Computed values

Ga5CuNiLa in Imm2, No. 44; r2SCAN; unscreened Drude plasma frequency ħω_p: 4.65 eV; minimum principal-axis bare plasma energy ħω_p,min: 4.13 eV; energy of the lowest-lying plasmon: 13.88 eV; plasmonic quality factor −ε1/ε2 at 633 nm: 0.15; solar absorptance at zero transmittance: 38 %; luminous transmittance of a 10 nm thick film: 18 %